r2SCAN predicts that the (100) surface of Li2Sr3 (P42/mnm) (ending in Sr over Sr and 2 Li) has a workfunction of 2.68 eV.

r2SCAN+rVV10 gives a Ga<sub>2</sub>TeS<sub>2</sub>(101) slab (I4<sub>1</sub>md, #109) (half a layer of Te termination above S and, on the other side, half a layer of Te termination above Ga) a surface energy γ̄ (mean of top and bottom surfaces) of 0.73 J/m^2 and an average of the principal surface stresses (mean of both faces, tension positive) of 0.0 N/m.

r2SCAN gives a Rh<sub>3</sub>Ni<sub>2</sub>La(10-11) slab (P6/mmm, #191) (LaRh<sub>2</sub> termination above Ni) a workfunction of 3.75 eV.

r2SCAN predicts that the (100) surface of Mg2GeO4 (Fd-3m) (ending in half a plane of Mg2O4 over Ge) has a surface energy of 1.66 J/m^2.

r2SCAN+rVV10 gives a self-localized electron in Bi<sub>2</sub>Se<sub>2</sub>S (Pnma, #62) (remark: no self-trapped carrier was found) a trapping energy E<sub>trap</sub> of 0.00 eV.

r2SCAN predicts that Zr<sub>5</sub>HfN<sub>5</sub> (C2/m, #12) has a ΔH<sub>f</sub> of -1.79 eV atom⁻¹.

r2SCAN with HSE06 band edges predicts that an O vacancy (VO) in InGeO<sub>3</sub> (P-31m, #162) has a no-phonon line energy for electron trapping by the defect in charge state +1 of 1.50 eV, a reorganization energy for electron capture by the q = +1 defect of 0.82 eV, a mean phonon energy ħω for electron capture at q = +1 of 44 meV, a lower bound to the Huang-Rhys S factor for electron capture at a centre in charge state +1 of 18.7, a classical energy barrier to non-radiative electron capture by the defect in charge state +1 of 0.14 eV and an emission maximum assuming radiative electron capture by a center of charge +1 of 0.68 eV.

HSE06 gives a F vacancy (VF) in BaSb<sub>2</sub>F<sub>12</sub> (P-1, #2) (site multiplicity 2, Wyckoff letter i, coordinates 0.46, 0.78, 0.09) (remark: further charges may be stable) a trap level E<sub>t</sub> − E<sub>v</sub> (0/+) of 5.04 eV, a donor ionization energy (0/+) of 2.34 eV, an acceptor ionization energy (-/0) of 5.52 eV and a trap depth E<sub>c</sub> − E<sub>t</sub> (-/0) of 1.87 eV.